First-principles data

Cu substituting for Al at the coincidence interface of RuAl(110) with O-terminated α-quartz SiO2(0001), most stable site, one solute atom per 1.26 nm², matched at 10:6 surface cells, rotated by 0°, SiO2 strained by 1.1% and -1% | r²SCAN (remark: an idealized interface, with no sites tried inside the SiO2; the partner has distorted; may not be fully relaxed; the host has moments that may be an artifact; the interface was relaxed in a higher electronic state) | closest Cu-O separation at the solute atom: 1.99 Å | closest Cu-Al separation at the solute atom: 2.46 Å | closest Cu-Ru separation at the solute atom: 2.46 Å | net atomic charge of the Cu solute (Bader): 0.06 e | Cu solute Voronoi volume: 17.1 Å³